First-principles data

half-Heusler ScAuSn (#216)
functional: DFT (PBEsol)
ΔEf: -0.83 eV/atom

AuI (aurous iodide) (#138), (001) biaxial strain, ε = +4.5%
functional: PBE+D3(BJ)
wavenumber of the lowest-lying optical phonon at the Brillouin zone centre (negative if imaginary): 20.79 cm-1
orientationally averaged electronic relative permittivity εr,∞: 6.716
mean long-wavelength refractive index: 2.591